{"compound": "As1 Ni1 Ta2", "space_group": "P2₁/m", "system": "(112̄) slab, no spin", "method": "PBEsol", "work function Φ [eV]": 4.46}
{"compound": "Bi2 Rb3 Tl3", "space_group": "Cmcm", "system": "(010) slab", "method": "r2SCAN", "work function Φ [eV]": 2.16}
{"compound": "Co1 V1", "space_group": "Fd3̄m", "system": "(211) slab", "method": "r2SCAN", "work function Φ [eV]": 3.78}
{"compound": "Cu1 Rh1 V6", "space_group": "Pm3̄", "system": "(312) slab", "method": "r2SCAN", "work function Φ [eV]": 4.09}
{"compound": "Ru1 Si2 Sr1", "space_group": "P2₁/m", "system": "(102) slab", "method": "r2SCAN", "work function Φ [eV]": 3.58}
{"compound": "Cr3 Ir1 N1", "space_group": "Pm3̄m", "system": "(110) slab", "method": "r2SCAN", "work function Φ [eV]": 3.86}
{"compound": "La1 Pt1 Si2", "space_group": "Cmcm", "system": "(111) slab", "method": "r2SCAN", "work function Φ [eV]": 3.97}
{"compound": "C2 Nb2 Ti1", "space_group": "R3̄m", "system": "(0001) slab", "method": "PBEsol", "work function Φ [eV]": 4.68}
{"compound": "Nb3 Rh7", "space_group": "C2/m", "system": "(112̄) slab", "method": "r2SCAN", "work function Φ [eV]": 4.84}
{"compound": "O6 Sc5", "space_group": "C2/m", "system": "(101̄) slab", "method": "r2SCAN", "work function Φ [eV]": 1.80}
{"compound": "Al6 Pd5", "space_group": "P3̄m1", "system": "(011̄2) slab", "method": "r2SCAN", "work function Φ [eV]": 4.50}
{"compound": "B1 Ta1 W1", "space_group": "Cmcm", "system": "(101) slab", "method": "r2SCAN", "work function Φ [eV]": 4.80}
{"compound": "Ni1 P1 V1", "space_group": "Pnma", "system": "(100) slab", "method": "r2SCAN", "work function Φ [eV]": 3.59}
{"compound": "N4 Y3 Zr1", "space_group": "R3̄m", "system": "(011̄8) slab", "method": "r2SCAN", "work function Φ [eV]": 1.87}
{"compound": "Ni1 Zn4", "space_group": "I4/m", "system": "(110) slab, no spin", "method": "r2SCAN", "work function Φ [eV]": 3.76}
{"compound": "Cu1 Hf2 Si4", "space_group": "Cmcm", "system": "(061) slab", "method": "r2SCAN", "work function Φ [eV]": 4.62}
{"compound": "YSc2Te", "space_group": "Cmcm", "system": "(131) surface", "method": "r2SCAN+rVV10", "work function Φ [eV]": 3.19}
{"compound": "YB₆ (yttrium hexaboride)", "space_group": "Pm3̄m", "system": "(211) slab", "method": "r2SCAN", "work function Φ [eV]": 4.42, "experiment": "YB6 (Pm-3m): work function 2.22 eV (thermionic emission)"}
{"compound": "Pt3 Si1 Y1", "space_group": "P4mm", "system": "(110) slab", "method": "r2SCAN", "work function Φ [eV]": 4.29}
{"compound": "Fe6 Ge5", "space_group": "C2/m", "system": "(201̄) slab", "method": "r2SCAN", "work function Φ [eV]": 4.34}
{"compound": "Ge1 N3 Sc4", "space_group": "P6₃/mmc", "system": "(101̄2) slab", "method": "r2SCAN", "work function Φ [eV]": 3.08}
{"compound": "As1 Rh1 Sb1", "space_group": "P2₁/c", "system": "(100) slab", "method": "r2SCAN", "work function Φ [eV]": 4.86}
{"compound": "Mo4 Si3 V1", "space_group": "I4/mcm", "system": "(321) slab", "method": "r2SCAN", "work function Φ [eV]": 4.39}
{"compound": "Ac2 Ge2 Te1", "space_group": "R3̄m", "system": "(101̄4) slab", "method": "r2SCAN+D4", "work function Φ [eV]": 2.78}